DFT-r2SCAN run on ILiO3 (#62), (001) surface finished: specific surface energy = 0.3 J m⁻²
DFT-r2SCAN run on vimsite (B2CaH4O6) finished: bulk modulus = 77 GPa
DFT-r2SCAN run on NbCrSi (P-62m) finished: ρ = 6.53 g/cm^3, energy above the convex hull of competing phases = 29 meV atom⁻¹, crystal binding energy relative to isolated atoms = 5.33 eV atom⁻¹, DOS at the Fermi level = 0.48 per eV per atom [experiment: density 6.6 g/cm³ (Fe2P type, direct density measurement)]
DFT-r2SCAN run on Ag2As2Ba8SSe3 (#115), (201) surface finished: specific surface energy = 0.4 J m⁻²